bare Al(111), F atom (bonded to Al of the surface; one of 3 alike) of reacted SF6 (split into F3S (with no bond to the surface) and 3 × F (on Al)), coverage 0.91 per nm² / r2SCAN+rVV10 (remark: other products may be lower) / F–Al(surf) bond length: 1.70 Å / height above the topmost non-hydrogen atom of the adsorbate-free surface: 2.0 Å